Computed values

| formula | space group | system | theory | result |
|---|---|---|---|---|
| LuTiSbO<sub>6</sub> | No. 149 | fixed LuHfSbO<sub>6</sub> cell | r²SCAN | lowest optical phonon at the zone centre (negative if imaginary) 82.15 cm⁻¹; mean electronic relative permittivity 4.511; long-wavelength refractive index (mean over directions) 2.124; birefringence (extraordinary less ordinary index) -0.279 |
| CuPdAs | No. 129 | - | HSE | lowest optical phonon at the zone centre (negative if imaginary) 54.82 cm⁻¹ |
| Ba<sub>3</sub>Lu<sub>2</sub>O<sub>6</sub> | No. 139 | - | PET-MAD-S 1.6 (machine-learned potential) | lowest optical phonon at the zone centre (negative if imaginary) 57.20 cm⁻¹ |
| rock-salt zinc monoxide | No. 225 | uniaxial strain ε = -1% along [001] | PET-OMat-S (machine-learned potential) | lowest optical phonon at the zone centre (negative if imaginary) 196.0 cm⁻¹ |
| Pt<sub>3</sub>Li<sub>2</sub> | No. 164 | - | GGA-PBEsol | lowest optical phonon at the zone centre (negative if imaginary) 31.26 cm⁻¹; resistivity from phonons at 300 K (in the basal plane) 4.438 μΩ cm; resistivity from phonons at 300 K (along c) 268.9 μΩ cm; electrons' mean free path at 300 K 17.70 nm |
| cubic perovskite rubidium magnesium trichloride | - | (110) in-plane biaxial strain of +1%, no out-of-plane cell relaxation | PBEsol+D3 | lowest optical phonon at the zone centre (negative if imaginary) 78.64 cm⁻¹ |
| GaAl<sub>5</sub>P<sub>5</sub>As | No. 8 | (001) in-plane biaxial strain of -1% | GGA-PBEsol | lowest optical phonon at the zone centre (negative if imaginary) 78.03 cm⁻¹; mean electronic relative permittivity 8.867; long-wavelength refractive index (mean over directions) 2.978 |
| Al<sub>3</sub>B<sub>2</sub>P<sub>3</sub>As<sub>2</sub> | No. 160 | (0001) in-plane biaxial strain of +1.5%, no out-of-plane cell relaxation | HSEsol | lowest optical phonon at the zone centre (negative if imaginary) 69.93 cm⁻¹ |
| Cd<sub>3</sub>Zn<sub>3</sub>S<sub>5</sub>Se | No. 156 | - | GGA-PBEsol | lowest optical phonon at the zone centre (negative if imaginary) 27.45 cm⁻¹ |
| VNbSiGe | No. 25 | - | HSE03 | lowest optical phonon at the zone centre (negative if imaginary) 152.1 cm⁻¹ |
| Ca<sub>3</sub>MgPSbI<sub>2</sub> | No. 6 | - | PET-MAD-S 1.6+D3(BJ) (machine-learned potential) | lowest optical phonon at the zone centre (negative if imaginary) 53.00 cm⁻¹ |
| TiPtS<sub>3</sub>Se | No. 156 | - | r2SCAN+D3(BJ) | lowest optical phonon at the zone centre (negative if imaginary) 34.37 cm⁻¹ |
| Sn<sub>2</sub>O<sub>3</sub> (ditin trioxide) | No. 12 | (001) in-plane biaxial strain of +2%, no out-of-plane cell relaxation | rVV10 | lowest optical phonon at the zone centre (negative if imaginary) 55.37 cm⁻¹ |
| Ta<sub>5</sub>Pt | No. 65 | - | HSE12s | lowest optical phonon at the zone centre (negative if imaginary) 81.98 cm⁻¹ |
| TaIn<sub>3</sub> | No. 139 | - | BEEF-vdW | lowest optical phonon at the zone centre (negative if imaginary) 71.16 cm⁻¹ |
| NbMoIr<sub>2</sub>Al<sub>4</sub> | No. 115 | - | GGA-PBEsol | lowest optical phonon at the zone centre (negative if imaginary) 83.26 cm⁻¹ |
| HfScAu<sub>8</sub>Zn<sub>2</sub> | No. 2 | at 1.5 GPa | r²SCAN | lowest optical phonon at the zone centre (negative if imaginary) 41.06 cm⁻¹ |
| MgHg<sub>6</sub>Se<sub>5</sub>Te<sub>2</sub> | No. 160 | (0001) in-plane biaxial strain of -2.4%, no out-of-plane cell relaxation | GGA-PBEsol | lowest optical phonon at the zone centre (negative if imaginary) 11.34 cm⁻¹ |
| Pt<sub>4</sub>Si<sub>3</sub>Ge | No. 6 | uniaxial strain ε = -2% along [001] | PET-MAD-S 1.6 (machine-learned potential) | lowest optical phonon at the zone centre (negative if imaginary) -32.98 cm⁻¹ |
| orthorhombic silver aluminium oxide | - | (001) in-plane biaxial strain of -3.6% | GGA-PBEsol | lowest optical phonon at the zone centre (negative if imaginary) 53.58 cm⁻¹ |
| TaRh4Al5 | P4/mmm | - | SevenNet-0 (machine-learned potential) | lowest optical phonon at the zone centre (negative if imaginary) 52.58 cm⁻¹ |
| Zr<sub>5</sub>Ta | No. 189 | - | GGA-PBEsol | lowest optical phonon at the zone centre (negative if imaginary) 29.13 cm⁻¹ |
| SrCaSSe | R3m | - | r2SCAN+D3(BJ)-ATM | lowest optical phonon at the zone centre (negative if imaginary) 123.6 cm⁻¹; mean electronic relative permittivity 4.706; long-wavelength refractive index (mean over directions) 2.169; birefringence (extraordinary less ordinary index) -0.001 |
| Cd<sub>5</sub>Se<sub>3</sub>Te<sub>2</sub> | No. 160 | uniaxial strain ε = -1.5% along [0001] | bond-order (force field) | lowest optical phonon at the zone centre (negative if imaginary) 31.70 cm⁻¹ |